Computed values

V$_2$Pt$_3$Zn (101) [P4/mmm, #123], 10.6 Å thick by r2SCAN (remark: doubtful: it includes the strain energy of another functional's geometry) → surface energy γ 2.2 J/m²
scheelite-type CaMoO$_4$, Co atom occupying a Ca lattice site, 25% Co substitution by PBEsol → calculated energy gap between occupied and unoccupied states 0.528 eV
MoRhCo2 [P3m1], (11-20) surface, 4.0 Å film by PBEsol → surface energy γ 2.8 J/m²
Ti$_2$Ni$_2$GeSi [Pmc2$_1$, #26] by r2SCAN → a 3.679 Å, cell parameter along the b axis 7.036 Å, lattice parameter c 6.180 Å, ρ 6.514 g/cc, average distance from each atom to its closest neighbor 2.405 Å, separation of the closest pair of atoms 2.282 Å
LaCoC$_2$ [Cc, #9] by HISS → calculated widest band gap in the vicinity of the Fermi level 0.532 eV, calculated energy gap between occupied and unoccupied states 0.532 eV
Ge$_7$Si [Pm, #6], neutral Ge monovacancy (site 2 of 7), 32-atom supercell by LDA (remark: doubtful) → total magnetization of the cell 0.486 μ_B, maximum atom-resolved spin moment 0.195 μ_B
ZrPt$_7$Ge$_2$ (100) [I4/mmm, #139], 4.0 Å thick by mBEEF → electron work function 5.0 eV
chalcopyrite CuBS$_2$, Se atom occupying a Cu lattice site, site fraction 1/8 by r²SCAN+rVV10 → substitution energy 4.0 eV
AuCu$_2$InSn$_4$ [P$\bar{3}$m1, #164] by r2SCAN → a 4.353 Å, lattice parameter c 10.74 Å
GaAl$_6$NP$_6$ [Cm, #8] by r2SCAN → calculated widest band gap in the vicinity of the Fermi level 1.309 eV, calculated energy gap between occupied and unoccupied states 1.309 eV
Ca$_2$Pb$_2$Te$_3$S [I4/mmm, #139] by r2SCAN → CBM effective mass 0.15 m₀
MnRh$_5$In$_4$ (110) [P4/mmm, #123], 8.9 Å thick by HSE03 → calculated band gap 0.0 eV
RuPt$_2$Al$_4$ [R$\bar{3}$m, #166] by r2SCAN → a 4.213 Å, lattice parameter c 20.60 Å, ρ 9.426 g/cc, average distance from each atom to its closest neighbor 2.541 Å, separation of the closest pair of atoms 2.517 Å
Ni$_2$B [I4/mcm, #140], S atom occupying a B lattice site, site fraction 1/8 by MACE-MPA-0 (machine-learned potential) → substitution energy 1.5 eV
FeNiZn$_2$ (110) [P4/mmm, #123], 5.5 Å thick by HSE06 → electronic DOS in a window of about ±0.2 eV centered on the Fermi energy 0.251 states/eV per atom, spin polarization near E$_F$ 29.82 %, maximum atom-resolved spin moment 3.057 μ_B
Bi [P6$_3$/mmc, #194], neutral Bi interstitial, supercell size: 32 atoms, reference: pure elements by HSE06 (remark: doubtful: it includes the strain energy of another functional's geometry) → ΔE$_f$ 0.7 eV
ScPtAl [Pnma], (001) surface, 7.5 Å film by PBEsol → surface energy γ 1.8 J/m²
In3GaPSb3 [P1], Si substituting for P, 1 in 4 by PET-OMat-S+D3(BJ) (machine-learned potential) → substitution energy 1.0 eV
CoTcCl6 [P-31m], neutral H interstitial, 24-atom cell by HSE06 → maximum atom-resolved spin moment 2.627 μ_B
PbSn$_4$S$_5$ [I4, #79] by PBEsol → frequency of the lowest Γ-point optical mode (negative values denote imaginary frequencies) 23.77 cm^-1
Au$_6$InSb [P$\bar{6}$m2, #187] by LDA → electronic DOS in a window of about ±0.4 eV centered on the Fermi energy 0.333 states/eV per atom
GaSBr [Pmn2$_1$, #31], two-dimensional (2D) nanosheet, 3 monolayers by SCAN → ionization energy 6.9 eV
BaLa8Ir4 [C2/m], (110) surface, 12.3 Å film by r2SCAN → electron work function 2.6 eV
La$_3$Pt$_2$CuIn$_3$ [P$\bar{6}$2m, #189] by r2SCAN → volume 24 Å^3/atom
Pb$_3$O$_4$ [Pbam, #55], Se atom occupying an O lattice site (4-fold site), site fraction 1/16 by HSE06 → a 7.572 Å, cell parameter along the b axis 10.27 Å, lattice parameter c 3.473 Å, average bond length at the dopant site (4 nearest neighbors) 2.881 Å, atomic volume change ΔΩ/Ω$_0$ 9.957 %
SrLa$_3$Zn$_2$ [P4/mmm, #123], Al atom occupying a Zn lattice site, site fraction 1/8 by BEEF-vdW (remark: doubtful: it includes the strain energy of another functional's geometry) → substitution energy -0.1 eV
TaNb6 [I4/mmm] by PBEsol → electronic DOS in a window of about ±0.4 eV centered on the Fermi energy 1.404 states/eV per atom
Mg$_2$ZnS$_2$Se (110) [Cmc2$_1$, #36], 12.0 Å thick by HISS → calculated band gap 4.4 eV
BaMgAgGe$_2$ (100) [I$\bar{4}$m2, #119], 6.8 Å thick by HSE06 → electronic DOS in a window of about ±0.2 eV centered on the Fermi energy 0.388 states/eV per atom
BaCoSi (100) [P4/nmm, #129], 7.8 Å thick by r2SCAN → surface energy γ 0.9 J/m²
GdYNb$_2$O$_8$ [I$\bar{4}$m2, #119] by SevenNet-0 (machine-learned potential) → K$_0$ 119 GPa
SrPd$_2$As$_4$ [I4/mmm, #139] by PBEsol → electronic DOS in a window of about ±0.4 eV centered on the Fermi energy 0.365 states/eV per atom, shear modulus (VRH average) 10.82 GPa, Young's modulus (Voigt–Reuss–Hill average) 31.07 GPa, c$_{11}$ 125.5 GPa, c$_{12}$ 54.34 GPa, c$_{13}$ 61.27 GPa